Computed values

1T-ZrSe2 (space group P-3m1) by MACE-MPA-0 (machine-learned potential) (remark: doubtful: it includes the strain energy of another functional's geometry) => formation energy -1.33 eV per atom